Computed values

Calculations on Zn2NiSbO6 (P21/m) with r2SCAN+U yield a mean Bader basin volume (Zn) of 9.1 Å³, a mean Bader basin volume (Ni) of 7.8 Å³, a mean Bader basin volume (Sb) of 8.8 Å³ and a mean Bader basin volume (O) of 11.1 Å³.